trigonal Ba<sub>2</sub>ZrTiS<sub>6</sub> in P-3m1, -3.6% equibiaxial strain in (11-20) by PET-OMat-S (machine-learned potential) -> energy difference ΔE with respect to the unstrained lattice 16.67 meV per atom, mean in-plane stress (negative in compression) -3.159 GPa
alpha-LiFeO2-type lithium indium oxide, biaxially strained by +2.4% in the (001) plane, cell otherwise fixed by AM05 -> energy difference ΔE with respect to the unstrained lattice 11.39 meV per atom, mean in-plane stress (negative in compression) 6.295 GPa
SnPtSe4, sheet, +0.5% biaxial strain in its plane by PET-OMAD-S (machine-learned potential) -> energy difference ΔE with respect to the unstrained lattice 0.490 meV per atom, average in-plane stress σ<sub>2D</sub> (+ tensile, − compressive) 0.382 N/m
monoclinic Mn<sub>2</sub>SiGe in P2<sub>1</sub>, strained +1.12% in shear between [100] and [010] by MACE-MPA-0 (machine-learned potential) -> energy difference ΔE with respect to the unstrained lattice 0.469 meV per atom, shear stress component 1.067 GPa
orthorhombic tridymite (silica) in C222<sub>1</sub>, uniaxially strained by +4.5% along [010], zero transverse strain by GGA-PBEsol -> energy difference ΔE with respect to the unstrained lattice 7.026 meV per atom, uniaxial tensile stress (negative in compression) 3.347 GPa, orientationally averaged effective hole mass (harmonic average) 2.157 m_0
monoclinic Zn<sub>2</sub>As<sub>2</sub>O<sub>7</sub> (zinc pyroarsenate) in C2/m, +1% [010] uniaxial strain by CHGNet 0.3.0 (machine-learned potential) -> energy difference ΔE with respect to the unstrained lattice 0.236 meV per atom, uniaxial tensile stress (negative in compression) 0.587 GPa
tetragonal AlTaO<sub>4</sub> (aluminum tantalate) in I-4m2, -1% equibiaxial strain in (001) by GGA-PBE -> energy difference ΔE with respect to the unstrained lattice 2.697 meV per atom, mean in-plane stress (negative in compression) -3.484 GPa
Cd2SeTe in P-4m2, -2.4% biaxial strain in the (001) plane by PBE+SOC -> energy difference ΔE with respect to the unstrained lattice 4.471 meV per atom, mean in-plane stress (negative in compression) -0.933 GPa
rhombohedral Al<sub>2</sub>PSb in R3m, biaxially strained by -2.4% in the (11-20) plane, cell otherwise fixed by GGA-PBEsol -> energy difference ΔE with respect to the unstrained lattice 15.03 meV per atom, mean in-plane stress (negative in compression) -4.207 GPa
ferroelectric orthorhombic hafnium oxide, -0.75% equibiaxial strain in (001) by GGA-PBEsol -> energy difference ΔE with respect to the unstrained lattice 2.042 meV per atom, mean in-plane stress (negative in compression) -3.759 GPa
monoclinic Ti<sub>4</sub>N<sub>4</sub>SO in Cm, strained +4.5% in shear between [100] and [010] by MACE-MPA-0+D3(BJ) (machine-learned potential) -> energy difference ΔE with respect to the unstrained lattice 1.520 meV per atom, shear stress component 0.650 GPa
HfZrO4 in P21, +3.6% biaxial strain in the (010) plane, other dimensions held by SevenNet-l3i5 (machine-learned potential) -> energy difference ΔE with respect to the unstrained lattice 35.97 meV per atom, mean in-plane stress (negative in compression) 12.11 GPa